Calculations on O-vacancy defect in low-density a-InGaZnO4 (5.53 g cm⁻³) (168-atom model no. 3, E_F = E_CBM, chemical potential from ½O2) with DD-PBE0 (remark: a learned potential made the glass; not checked against measurements) yield a formation energy at the most stable site (charge +2) of 3.49 eV and a formation energy at the most stable site (charge 0) of 2.62 eV.
Calculations on hydrogen interstitial (H_i) in amorphous In-Ga oxide with In:Ga = 1:1 (180-atom model no. 1, E_F = E_CBM, chemical potential from ½H2) with HSE (remark: a learned potential made the glass; not checked against measurements) yield a formation energy at the most stable site (charge +1) of -1.13 eV and a formation energy at the most stable site (charge -1, counting only the hydride at -1) of 0.84 eV.
With HISS, we obtain for interstitial H in amorphous In-Ga-Zn oxide (In:Ga:Zn = 1:3:6) (154-atom sample no. 5, Fermi level at the conduction band minimum, against ½H2) (remark: a learned potential made the glass; not checked against measurements) a formation energy at the most stable site (charge +1) of -0.84 eV and a formation energy at the most stable site (charge -1, counting only the hydride at -1) of -0.13 eV.
Calculations on oxygen vacancy in amorphous In–Ga–Zn–O (In:Ga:Zn = 3:1:2) (168-atom model no. 2, E_F = E_CBM, chemical potential from ½O2) with HSE (remark: a learned potential made the glass; not checked against measurements) yield a formation energy at the most stable site (charge +2) of 1.57 eV and a formation energy at the most stable site (charge 0) of 2.22 eV.
Calculations on an O vacancy in amorphous In-Ga-Zn oxide (In:Ga:Zn = 1:1:2) (162-atom sample no. 5, Fermi level at the conduction band minimum, against ½O2) with DD-PBE0 (remark: a learned potential made the glass; not checked against measurements) yield a formation energy at the most stable site (charge +2) of 3.72 eV and a formation energy at the most stable site (charge 0) of 2.58 eV.
Calculations on H interstitial in amorphous In-Ga-Zn-O (In:Ga:Zn = 2:1:3) (162-atom model no. 6, E_F = E_CBM, chemical potential from ½H2) with DD-PBE0 (remark: a learned potential made the glass; not checked against measurements; includes a lasting rearrangement of the glass) yield a formation energy at the most stable site (charge -1, as a hydroxyl beside two trapped electrons) of 0.25 eV.
With DD-PBE0, we obtain for hydrogen interstitial (H_i) in amorphous In-Zn oxide with In:Zn = 1:1 (162-atom model no. 4, E_F = E_CBM, chemical potential from ½H2) (remark: a learned potential made the glass; not checked against measurements; includes a lasting rearrangement of the glass) a formation energy at the most stable site (charge -1, as a hydroxyl beside two trapped electrons) of -0.39 eV.
Calculations on interstitial H in amorphous In-Ga-Zn oxide (In:Ga:Zn = 2:2:1) (168-atom sample no. 1, Fermi level at the conduction band minimum, against ½H2) with HISS (remark: a learned potential made the glass; not checked against measurements; includes a lasting rearrangement of the glass) yield a formation energy at the most stable site (charge -1, as a hydroxyl beside two trapped electrons) of 0.43 eV.
Calculations on hydrogen interstitial (H_i) in amorphous In-Ga oxide with In:Ga = 2:1 (180-atom model no. 7, E_F = E_CBM, chemical potential from ½H2) with HSE06 (relaxed in HSE06) (remark: a learned potential made the glass; not checked against measurements) yield a formation energy at the most stable site (charge +1) of -1.44 eV, a formation energy at the most stable site (charge -1, counting only the hydride at -1) of 0.79 eV and a formation energy at the most stable site (charge -1, as a hydroxyl beside two trapped electrons) of 0.69 eV.
With DD-PBE0, we obtain for an O vacancy in amorphous In-Ga-Zn oxide (In:Ga:Zn = 4:2:3) (168-atom sample no. 1, Fermi level at the conduction band minimum, against ½O2) (remark: a learned potential made the glass; not checked against measurements) a formation energy at the most stable site (charge 0) of 2.75 eV.
Calculations on oxygen vacancy in amorphous In–Ga–Zn–O (In:Ga:Zn = 2:1:1) (171-atom model no. 2, E_F = E_CBM, chemical potential from ½O2) with HSE (remark: a learned potential made the glass; not checked against measurements; corrected for the glass's own relaxation) yield a formation energy at the most stable site (charge +2) of 1.94 eV.
With HISS, we obtain for oxygen vacancy in amorphous In–Ga–Zn–O (In:Ga:Zn = 4:1:1) (174-atom model no. 7, E_F = E_CBM, chemical potential from ½O2) (remark: a learned potential made the glass; not checked against measurements) a formation energy at the most stable site (charge +2) of 2.76 eV.
With HSE, we obtain for an O vacancy in amorphous In-Ga-Zn oxide (In:Ga:Zn = 2:3:1) (174-atom sample no. 3, Fermi level at the conduction band minimum, against ½O2) (remark: a learned potential made the glass; not checked against measurements) a formation energy at the most stable site (charge +2) of 2.20 eV and a formation energy at the most stable site (charge 0) of 2.35 eV.
With HISS, we obtain for H interstitial in amorphous In-Ga-Zn-O (In:Ga:Zn = 1:4:1) (sample average, E_F set to the CBM, μ = ½E(H2)) (remark: a learned potential made the glass; not checked against measurements) a formation energy at the most stable site (charge +1) of -0.43 eV and a formation energy at the most stable site (charge -1, counting only the hydride at -1) of -0.16 eV.
Calculations on hydrogen interstitial (H_i) in amorphous Ga-Zn oxide with Ga:Zn = 2:1 (168-atom model no. 4, E_F = E_CBM, chemical potential from ½H2) with r²SCAN (remark: a learned potential made the glass; not checked against measurements; includes a lasting rearrangement of the glass) yield a formation energy at the most stable site (charge -1, as a hydroxyl beside two trapped electrons) of 0.27 eV.
With DD-PBE0, we obtain for V_O in amorphous In-Zn-O (In:Zn = 5:1 at. ratio) (174-atom model no. 3, E_F = E_CBM, chemical potential from ½O2) (remark: a learned potential made the glass; not checked against measurements; corrected for the glass's own relaxation) a formation energy at the most stable site (charge +2) of 1.45 eV and a formation energy at the most stable site (charge 0) of 2.18 eV.